formula & space group & case & theory & compression modulus [GPa] \\
\hline
BaScAgTe$_{3}$ (barium scandium silver telluride) & #63 & - & PET-OMAD-S (machine-learned potential) & 39 \\
Ga4SbAs3 & P63mc & on the lattice of Ga4SbP3 & DFT (r2SCAN) & 98 \\